DFT results

Heusler ZrNi2Ga in Fm-3m, (110) surface, 6.4 Å film | BEEF-vdW (remark: doubtful) | D(E) averaged from about 0.2 eV below to about 0.2 eV above EF: 0.594 states/eV per atom
tetragonal ZnAg4Ca5 in P4/mmm | DFT-LDA | D(E) averaged from about 0.2 eV below to about 0.2 eV above EF: 0.747 states/eV per atom
monoclinic Cu2PdSc8(110) surface in C2/m, thickness t = 4.5 Å | HSE | D(E) averaged from about 0.2 eV below to about 0.2 eV above EF: 1.003 states/eV per atom
orthorhombic Rh3Zr3Hf2(100) surface in Immm, thickness t = 8.5 Å | GGA-PBEsol | D(E) averaged from about 0.2 eV below to about 0.2 eV above EF: 0.875 states/eV per atom
RuNi5 in Pmmn, (010) surface, 15.0 Å film | r2SCAN+rVV10 | D(E) averaged from about 0.2 eV below to about 0.2 eV above EF: 0.922 states/eV per atom | spin polarisation near the Fermi level: -52.02 % | maximum site-projected spin moment: 1.553 Bohr magnetons
rhombohedral W4Ti3 in R-3m | DFT-LDA | D(E) averaged from about 0.2 eV below to about 0.2 eV above EF: 1.163 states/eV per atom
orthorhombic Zn2Ag5Ba(010) surface in Immm, thickness t = 11.4 Å | WC | D(E) averaged from about 0.2 eV below to about 0.2 eV above EF: 0.424 states/eV per atom
tetragonal Al2AuTi3(110) surface in P4/mmm, thickness t = 6.0 Å | r2SCAN+SOC | D(E) averaged from about 0.2 eV below to about 0.2 eV above EF: 1.098 states/eV per atom
hexagonal Au5Sc(10-10) surface in P-62m, thickness t = 17.3 Å | r²SCAN | D(E) averaged from about 0.2 eV below to about 0.2 eV above EF: 0.474 states/eV per atom
MoV6, (100)-oriented film, approximately 9 Å thick, {332} in cubic notation | GGA-PBEsol | D(E) averaged from about 0.2 eV below to about 0.2 eV above EF: 1.377 states/eV per atom
monoclinic Au6Pd2Ta(001) surface in C2/m, thickness t = 12.2 Å | MS-B86bl (remark: doubtful) | D(E) averaged from about 0.2 eV below to about 0.2 eV above EF: 0.591 states/eV per atom
monoclinic Ru5Nb2Ti3(110) surface in P2/m, thickness t = 11.2 Å | r²SCAN | D(E) averaged from about 0.2 eV below to about 0.2 eV above EF: 0.613 states/eV per atom
Mo2Sb3 in C2/m, (100) surface, 5.9 Å film | r²SCAN | D(E) averaged from about 0.2 eV below to about 0.2 eV above EF: 0.387 states/eV per atom
tetragonal AlRu3Nb2(110) surface in P4/mmm, thickness t = 8.7 Å | HSE (remark: doubtful) | D(E) averaged from about 0.2 eV below to about 0.2 eV above EF: 0.363 states/eV per atom
Ag2InSe2S in Cc, (010) surface, 12.5 Å film | DFT-LDA | D(E) averaged from about 0.2 eV below to about 0.2 eV above EF: 0.640 states/eV per atom
orthorhombic Al2ZnAu2(010) surface in Pmmn, thickness t = 6.5 Å | HISS+SOC (remark: doubtful) | D(E) averaged from about 0.2 eV below to about 0.2 eV above EF: 0.209 states/eV per atom
Cr2B, (010)-oriented film, about 7 Å thick, with manganese in place of the outermost chromium | r²SCAN (remark: doubtful) | D(E) averaged from about 0.2 eV below to about 0.2 eV above EF: 0.727 states/eV per atom | spin polarisation near the Fermi level: 14.05 % | maximum site-projected spin moment: 3.288 Bohr magnetons
monoclinic Mo4W3Nb4(110) surface in C2/m, thickness t = 13.3 Å | r²SCAN | D(E) averaged from about 0.2 eV below to about 0.2 eV above EF: 0.666 states/eV per atom
tetragonal CrMo3Nb4 in P4/mmm | HSE12 | D(E) averaged from about 0.2 eV below to about 0.2 eV above EF: 0.541 states/eV per atom
cubic Mn2TiSb in Fm-3m | vdW-DF2 | D(E) averaged from about 0.2 eV below to about 0.2 eV above EF: 0.715 states/eV per atom | avg. Fermi velocity vF: 2.147 10⁵ m/s | spin polarisation near the Fermi level: -75.00 % | maximum site-projected spin moment: 0.581 Bohr magnetons
tetragonal ordered LaP0.2Sb0.8(110) surface in I4/mmm, thickness t = 12.7 Å | r2SCAN+D4 | D(E) averaged from about 0.2 eV below to about 0.2 eV above EF: 0.055 states/eV per atom
hexagonal Zr6GeSb2(10-10) surface in P-62m, thickness t = 13.0 Å | HSE | D(E) averaged from about 0.2 eV below to about 0.2 eV above EF: 0.582 states/eV per atom
InZnY2, (110)-oriented film, thickness t ≈ 10 Å | SG4 | D(E) averaged from about 0.2 eV below to about 0.2 eV above EF: 0.985 states/eV per atom
rhombohedral RuLa2Si(11-20) surface in R3m, thickness t = 6.3 Å | optB88-vdW | D(E) averaged from about 0.2 eV below to about 0.2 eV above EF: 0.869 states/eV per atom